DFT results

r2SCAN gives a (312)-oriented surface of tetragonal SrLa₂O₄ (strontium lanthanum oxide) (No. 122) (remark: perhaps lowered by a distortion) a surface energy per unit area of 1.04 J m-2. r²SCAN+rVV10 predicts that a (211)-oriented surface of tetragonal Zn₂AsBr (No. 122) (remark: perhaps lowered by a distortion) has a surface energy per unit area of 0.52 J m-2. r²SCAN+rVV10 gives the (010) surface of Sr2HfTaO6 (P21/c) a surface energy per unit area of 1.51 J m-2. r2SCAN gives a (10-10)-oriented surface of hexagonal HfAl₄C₄ (hafnium aluminum carbide) (No. 186) a surface energy per unit area of 1.75 J m-2. r2SCAN gives a (101)-oriented surface of monoclinic Mg₂Lu₂LiAsS₄ (No. 12) a surface energy per unit area of 0.55 J m-2. r²SCAN+rVV10 gives a (331)-oriented surface of cubic ZnBe₃Se₄ (zinc beryllium selenide) (No. 215) a surface energy per unit area of 0.85 J m-2. r²SCAN+D4 predicts that the (001) surface of C2H6B2F2 (P-1) has a surface energy per unit area of 0.09 J m-2. r2SCAN predicts that a (100)-oriented surface of orthorhombic PbIn₂S₄ (lead indium sulfide) (No. 62) has a surface energy per unit area of 0.39 J m-2. r2SCAN gives a (101)-oriented surface of orthorhombic Co₇ZnB₄ (cobalt zinc boride) (No. 65) a surface energy per unit area of 2.56 J m-2. r²SCAN+rVV10 predicts that the (110) surface of Cd3ZnSe4 (P-43m) has a surface energy per unit area of 0.49 J m-2. r2SCAN predicts that a (0001)-oriented surface of rhombohedral Li-Co-Ga compound Li₄CoGa₂ (No. 166) has a surface energy per unit area of 0.58 J m-2. r2SCAN gives a (111)-oriented surface of orthorhombic VRuB₄ (vanadium ruthenium boride) (No. 59) a surface energy per unit area of 2.88 J m-2. r2SCAN predicts that the (1-12) surface of Hf3TiO8 (P-1) has a surface energy per unit area of 1.20 J m-2. r2SCAN gives a (103)-oriented surface of chalcopyrite SnMgP₂ a surface energy per unit area of 0.86 J m-2. r²SCAN+rVV10 gives a (102)-oriented surface of chalcopyrite CuBSe₂ a surface energy per unit area of 0.57 J m-2. r²SCAN+D4 gives a (111)-oriented surface of orthorhombic ZnS (zinc sulfide) (No. 62) (remark: perhaps lowered by a distortion) a surface energy per unit area of 0.41 J m-2. r2SCAN gives the (010) surface of HfZr5N8 (Cm) a surface energy per unit area of 2.84 J m-2. r2SCAN predicts that the (012) surface of CsKTiMoN4 (Pca21) (remark: may be polar) has a surface energy per unit area of 0.98 J m-2. r2SCAN predicts that a (01-18)-oriented surface of rhombohedral Na₂YScSe₄ (sodium yttrium scandium selenide) (No. 166) has a surface energy per unit area of 0.40 J m-2. r2SCAN predicts that a (01-12)-oriented surface of trigonal KHg₂AlTe₄ (potassium mercury aluminum telluride) (No. 152) has a surface energy per unit area of 0.21 J m-2. PBEsol gives a (100)-oriented surface of tetragonal IrCaSi₂P (No. 107) a surface energy per unit area of 1.24 J m-2. r2SCAN predicts that a (100)-oriented surface of orthorhombic Ba-Ag compound BaAg₈ (No. 63) has a surface energy per unit area of 0.79 J m-2. r2SCAN predicts that a (001)-oriented surface of orthorhombic Co₃NiB₂ (cobalt nickel boride) (No. 28) has a surface energy per unit area of 2.97 J m-2. r2SCAN predicts that the (30-32) surface of Y2TeO6 (P321) (remark: perhaps lowered by a distortion) has a surface energy per unit area of 1.27 J m-2. r2SCAN gives the (001) surface of SrCaTi2Pd4Sb4 (I-4) a surface energy per unit area of 0.94 J m-2. r2SCAN predicts that a (10-1)-oriented surface of triclinic Ga₂Hg₃Cu₂S₂Cl₆ (No. 2) has a surface energy per unit area of 0.08 J m-2. r2SCAN predicts that a (103)-oriented surface of tetragonal Li₂GeP₂ (No. 122) has a surface energy per unit area of 0.57 J m-2. r2SCAN predicts that the (11-20) surface of SrFe4O7 (P-31c) has a surface energy per unit area of 1.05 J m-2. r²SCAN+rVV10 predicts that the (210) surface of CsRu(CN)3 (Fm-3m) (remark: may be polar) has a surface energy per unit area of 0.95 J m-2. r2SCAN predicts that a (211)-oriented surface of cubic Tl₂Ru₂O₇ (thallium ruthenium oxide) (No. 227) has a surface energy per unit area of 1.09 J m-2. r2SCAN predicts that a (110)-oriented surface of tetragonal Hf-Zr-Cu-Au compound Hf₂Zr₂CuAu (No. 123) has a surface energy per unit area of 1.93 J m-2. r²SCAN+rVV10 predicts that the (10-10) surface of InSnBi (P63/mmc) has a surface energy per unit area of 0.54 J m-2.